Calculated properties

Crystal	Symmetry	System	Functional	Remark	top zone-centre optical mode [cm^-1]
Cr3Si	Pm-3n	-3% biaxial strain in the (111) plane	HSE06	without LO-TO splitting	475
IrPt2Zn	Cmmm	-	PBEsol	without LO-TO splitting	209
Nb2Pt	I4/mcm	at 9 GPa	PET-MAD-S 1.6 (machine-learned potential)	without LO-TO splitting	284
AuSn2	R-3m	strained +2.25% in shear between [11-20] and [0001]	PET-OMat-S (machine-learned potential)	doubtful: this method may have relaxed the cell to another structure than the given one; without LO-TO splitting	96
Pt2Si	I4/mmm	-1.2% biaxial strain in the (100) plane	PET-OMAD-S (machine-learned potential)	without LO-TO splitting	351
ScAl2N3	I-4m2	-	PBEsol	without LO-TO splitting	745
CHf2N2Ta2	Imm2	-	r2SCAN	without LO-TO splitting	629
LaO2SSc	P4mm	-	PBEsol	without LO-TO splitting	491
BaCdSn	Imm2	-	PET-OMat-S (machine-learned potential)	without LO-TO splitting	116
Au5Ni	P4/mmm	-	r2SCAN	without LO-TO splitting	211
MgSc2HfN4	P2/m	+3% uniaxial strain along [100], other dimensions held	r2SCAN	without LO-TO splitting	664
ordered HgSe0.75S0.25	Amm2	under 1 GPa pressure	MACE-MPA-0 (machine-learned potential)	without LO-TO splitting	223
ordered Sc0.2In0.6Ga0.2N	R3m	-1.5% (0001) biaxial strain	r2SCAN	without LO-TO splitting	701
CuIr2Zn3	Cmmm	-	PBEsol	without LO-TO splitting	258
Al3NiRu2	P-3m1	+4.5% biaxial strain in (0001), no Poisson relaxation	PBEsol	without LO-TO splitting	343
ordered In0.25Ga0.5Al0.25P	R3m	-	r2SCAN	without LO-TO splitting	452